{"compound": "Pb2TiNbO6", "space_group": "P4/mmm", "system": "+1.5% shear strain between [100] and [001]", "method": "PBEsol", "average nearest-neighbor distance ⟨dNN⟩ [Å]": 2.128, "shortest Nb–neighbor distance in the first coordination shell [Å]": 1.991, "longest Nb–neighbour distance in the first coordination sphere [Å]": 2.004}